Computed values

HSE06 hybrid DFT gives Pd5Sn7 (I4mm, tetragonal) (uniaxial [100] strain of -4.5%, laterally clamped) a computed E_gap of 0.00 eV.

HSE06 hybrid DFT predicts that Ga4NAs2Sb (I-42m, tetragonal) (under 0.5 GPa pressure) has a computed E_gap of 1.03 eV.

GLLB-SC predicts that MgHgS2 (R-3m) (at 4 GPa) has a computed E_gap of 2.79 eV.

HISS predicts that TiNb2 (Fd-3m) has a computed E_gap of 0.00 eV.

r2SCAN meta-GGA predicts that PdIn (P2_13, cubic) has a computed E_gap of 0.00 eV. Experimentally, PdIn (B2, Pm-3m) has a band gap of 0 eV (a metal, no gap).

HSE06 hybrid DFT predicts that Bi3Sb2S (P-3m1, trigonal) has a computed E_gap of 0.00 eV.

r2SCAN meta-GGA gives Hf2N2O (I4/mmm, tetragonal) (remark: doubtful: two programs disagree under PBEsol) a computed E_gap of 2.38 eV.

r2SCAN meta-GGA predicts that Sr2Au (Fm-3m, cubic) (cell parameters taken from Ba2Au) has a computed E_gap of 0.00 eV.

HSE06+D3(BJ) predicts that Lu2PbI2 (R-3m, rhombohedral) (under biaxial strain of -1.5% in the (0001) plane) has a computed E_gap of 0.15 eV.

M05-2X predicts that Ba2AlNbO6 (P4/mmm) has a computed E_gap of 4.98 eV.

HSE06 hybrid DFT gives ordered LiCl0.5I0.5 (I-42d, tetragonal) (under biaxial strain of -1.5% in the (001) plane) a computed E_gap of 5.56 eV.

HSE06 hybrid DFT predicts that Ga2BP3 (Cmc2_1, orthorhombic) (-0.75% [010] uniaxial strain) has a computed E_gap of 1.86 eV.

HISS+SOC gives Ba4SbTe2Cl (I4/mmm, tetragonal) a computed E_gap of 1.20 eV.

rMS-RPBEl gives NiCuTe (F-43m, cubic) (under biaxial strain of -3% in the (001) plane) a computed E_gap of 0.00 eV.

DFT (PBEsol) predicts that Sc2GaN3 (I4/mmm, tetragonal) (under biaxial strain of +1% in the (001) plane) has a computed E_gap of 0.36 eV.

HSE06 hybrid DFT predicts that MgPb2SnS4 (C2/m, monoclinic) (cell parameters taken from MgPb2SnSe4) has a computed E_gap of 1.24 eV.

DFT (PBEsol) gives MgCdZn2Te4 (P-42m) a computed E_gap of 1.21 eV.

M06-SX predicts that Y2ScGaN4 (Pmmm, orthorhombic) (cell parameters taken from Y2ScInN4) has a computed E_gap of 1.70 eV.

HSE06 hybrid DFT gives NaClF2 (C2/m, monoclinic) a computed E_gap of 4.43 eV.

AM05 predicts that silver aluminate (I-42d, tetragonal) has a computed E_gap of 0.63 eV. Experimentally, AgAlO2 (β, cristobalite type) has a band gap of 2.95 eV.

DD-PBE0+SOC predicts that lead titanate (P2_1/m, monoclinic) has a computed E_gap of 4.19 eV.

HSE06+D3 gives rhombohedral tungsten disulfide a computed E_gap of 1.71 eV. Experimentally, it has an optical gap of 2.07 eV (3R).

HSE03 gives fluorosulfuryl azide (Cc, monoclinic) (under 1.5 GPa pressure) a computed E_gap of 5.75 eV.

HSE06 hybrid DFT gives SrMg2N2 (P-3m1, trigonal) (-0.75% [1-100] uniaxial strain) a computed E_gap of 2.87 eV.